* Y2ScAuC (space group P4/mmm): r²SCAN d_NN(Sc–C) 2.19 Å, d_NN(Y–C) 2.45 Å, d_NN(Y–Au) 3.29 Å
* RbYb(SO4)2 (space group P2/c): r²SCAN d_NN(S–O) 1.45 Å, d_NN(Yb–O) 2.24 Å, d_NN(Rb–O) 2.97 Å
* CuSeO4·5H2O (space group P-1): r2SCAN+rVV10 d_NN(H–O) 0.97 Å, d_NN(Se–O) 1.64 Å, d_NN(Cu–O) 1.91 Å
* LiRuF5 (space group C2/c): r²SCAN d_NN(Li–F) 1.87 Å, d_NN(Ru–F) 1.87 Å
* Ba2Au15Sn2 (space group R-3m): r²SCAN shortest Sn–Sn distance 2.79 Å, shortest Au–Au distance 2.83 Å, d_NN(Ba–Au) 3.39 Å
* TiCoPd2 (space group P4/mmm): r²SCAN shortest Pd–Pd distance 2.69 Å, d_NN(Ti–Co) 2.69 Å
* Ca2Rh6B (space group Fm-3m): r²SCAN d_NN(Rh–B) 2.11 Å, d_NN(Ca–Rh) 2.88 Å
* LaRh4Bi12 (space group Im-3): r2SCAN+rVV10 d_NN(Rh–Bi) 2.72 Å, d_NN(La–Bi) 3.61 Å
* Nb2Rh3Pd3 (space group Pmmm): r²SCAN d_NN(Nb–Rh) 2.70 Å, d_NN(Rh–Pd) 2.73 Å, shortest Pd–Pd distance 2.74 Å
* TiCu2Al3 (space group Cmmm): r²SCAN shortest Cu–Cu distance 2.57 Å, d_NN(Cu–Al) 2.60 Å, d_NN(Ti–Al) 2.70 Å
* Sc3Ti3In2 (space group Pm): r²SCAN shortest Ti–Ti distance 2.93 Å, d_NN(Ti–In) 2.95 Å, d_NN(Sc–In) 2.96 Å
* Zr3Ir6Si5 (space group Pmmn): r²SCAN d_NN(Ir–Si) 2.33 Å, d_NN(Zr–Si) 2.82 Å, d_NN(Zr–Ir) 2.84 Å
* KSn2MoF8 (space group P-1): r2SCAN+U d_NN(Mo–F) 2.06 Å, d_NN(Sn–F) 2.06 Å, d_NN(K–F) 2.66 Å
* YIrCu4 (space group F-43m): r²SCAN shortest Cu–Cu distance 2.44 Å, d_NN(Ir–Cu) 2.88 Å, d_NN(Y–Cu) 2.89 Å
* Li2CaSiSe4 (space group I-42m): r²SCAN d_NN(Si–Se) 2.27 Å, d_NN(Li–Se) 2.56 Å, d_NN(Ca–Se) 3.19 Å
* WAl5 (space group R-3c): r²SCAN shortest Al–Al distance 2.71 Å, d_NN(W–Al) 2.72 Å
* Ca2SI2 (space group R-3m): r2SCAN+rVV10 d_NN(Ca–S) 2.91 Å, d_NN(Ca–I) 3.08 Å
* Y8Si5As (space group I-4): r²SCAN d_NN(Y–Si) 2.87 Å, d_NN(Y–As) 2.89 Å
* C6H8CuN6O8 (space group P21/c): r2SCAN+rVV10 d_NN(N–H) 1.01 Å, d_NN(O–N) 1.25 Å, d_NN(C–O) 1.27 Å, d_NN(C–N) 1.32 Å, d_NN(Cu–O) 1.90 Å
* Co2VSn (space group Fm-3m): r²SCAN d_NN(Co–Sn) 2.59 Å, d_NN(Co–V) 2.59 Å
* NaCoNbSe3 (space group P21/m): r²SCAN d_NN(Co–Se) 2.36 Å, d_NN(Nb–Se) 2.55 Å, d_NN(Na–Se) 2.94 Å
* BaAgAuTe2 (space group Cmme): r2SCAN+rVV10 d_NN(Au–Te) 2.59 Å, d_NN(Ag–Te) 2.95 Å, d_NN(Ba–Te) 3.58 Å
* CdIr2Se4 (space group Fd-3m): r²SCAN d_NN(Ir–Se) 2.50 Å, d_NN(Cd–Se) 2.66 Å
* Pb3Ga2I8 (space group C2/m): r2SCAN+rVV10 d_NN(Pb–I) 3.13 Å, d_NN(Ga–I) 3.21 Å
* SrCmI4 (space group C2/c): r2SCAN+rVV10 minimum Cm–I interatomic distance 3.23 Å, d_NN(Sr–I) 3.31 Å
* Ti3TaNb (space group C2/m): r²SCAN d_NN(Ti–Nb) 2.76 Å, shortest Ti–Ti distance 2.79 Å, d_NN(Ta–Nb) 2.80 Å
* Zr5Ga3O (space group P63/mcm): r²SCAN d_NN(Zr–O) 2.36 Å, d_NN(Zr–Ga) 2.80 Å
* HfZr2Au6 (space group C2/m): r²SCAN shortest Au–Au distance 2.87 Å, d_NN(Hf–Au) 2.88 Å, d_NN(Zr–Au) 2.88 Å
* Sr2Pt4In3Sb (space group P-4m2): r²SCAN d_NN(Pt–In) 2.66 Å, d_NN(Pt–Sb) 2.69 Å, d_NN(Sr–Pt) 3.42 Å
* Sc2Zr4In3N3 (space group C2/c): r²SCAN d_NN(Sc–N) 2.24 Å, d_NN(Zr–N) 2.25 Å, d_NN(Zr–In) 3.12 Å
* Ta2RhSe6 (space group C2/m): r2SCAN+rVV10 d_NN(Ta–Se) 2.46 Å, d_NN(Rh–Se) 2.54 Å
* C16H10ClNO2 (space group P-1): r2SCAN+rVV10 d_NN(C–H) 1.08 Å, d_NN(C–O) 1.21 Å, d_NN(C–N) 1.29 Å, shortest C–C distance 1.37 Å, d_NN(C–Cl) 1.73 Å